Within HSE06 on r2SCAN geometries, an In atom (with a share of the trapped electrons; neighbours O at 2.11 and 2.26 Å; nearest metal Ga at 2.91 Å; 2.31 Å from the defect) at an O vacancy holding one H (charge -1; as H on metal; the missing O was bonded to 1 In, 1 Ga and 2 Zn; nearest metals Zn at 1.9 Å, Ga at 1.9 Å, In at 2.3 Å, Zn at 2.4 Å and Ga at 3.5 Å) in InGaZnO4 in a low-density amorphous state at 5.53 g/cm³ (remark: such values missed their lab check, which had only other elements; a learned potential made the glass; it may ionize in a larger cell; metals trap two of the electrons, and in HSE06 such forms are almost never as stable as charge +1; the sign means little, as η is near 1) is found to have a ¹¹⁵In quadrupolar coupling constant C_Q of -433 MHz and an EFG asymmetry parameter η of 0.91.